Compound	Case	Functional	Remark	Trap charge state in equilibrium with EF at Ev of 4H-SiC [e]	Stable charge q for a Fermi energy at the 4H-SiC conduction-band edge [e]
C vacancy near the interface of a SiO2 layer on 4H-SiC(1-100)	site coordinated to 4 Si in the 4H-SiC layer, at a distance of 3.8 Å from interface 2	HSE06	one site in one model; shallow levels aren't counted	2	-2
interstitial H defect in the near-interface region of an Al2O3/4H-SiC(0001) stack	a-Al2O3 on 4H-SiC(000-1), C face, interface 2, 2.4 Å into the Al2O3, neighbours 1 O at q = +1, 2 Al at q = -1	HSE06	one site in one model; shallow levels aren't counted; its depth differs with its charge	1	-1